Calculated properties

DFT-LDA run on CuGaS4Zn2 (space group I-42m), -0.75% uniaxial strain along [001] finished: energy relative to the unstrained structure = 0.212 meV atom⁻¹, uniaxial tensile stress (negative in compression) = -0.493 GPa